Computed values

Crystal; Space group; System; Functional; Result
C; Fmmm; sheet, 3 layers; LDA; cleaving energy 0.1 J/m²
ScTa2V; Pmm2; Nb substituting for Sc, 1 in 8; PBE; "spin polarization near the Fermi level -0.37 %; maximum site-projected spin moment 1.704 μB"
Mo2S3Se; -; two-dimensional structure; LDA; E_vac − E_CBM 4.5 eV
Ga6PAs2Sb3; Pm; -; PBE; "lattice parameter along the a axis 5.920 Å; unit-cell edge length b 4.204 Å; lattice parameter c 12.64 Å"